antipolar orthorhombic (Pbca) HfO2 with La on 6.25% of the cation sites and compensating vacancies on 1.56% of the O sites (clamped to the polar phase's (111) plane at +1% biaxial strain, in its own lowest orientation, one quasi-random Hf30La2O63 cell) was studied in r2SCAN (remark: not checked against measurements), where its shortest edge of the pseudocubic cell equals 5.063 Å, its middle edge of the pseudocubic cell equals 5.122 Å and its longest edge of the pseudocubic cell equals 5.283 Å.

vacancy-compensated Ho-doped ZrO<sub>2</sub> (monoclinic, P21/c) with 18.8% Ho on cation sites and 4.69% vacancies on O sites (stress-free, one quasi-random Zr26Ho6O61 cell) was studied in LDA (remark: not checked against measurements), where its shortest edge of the pseudocubic cell equals 5.155 Å, its middle edge of the pseudocubic cell equals 5.187 Å and its longest edge of the pseudocubic cell equals 5.282 Å.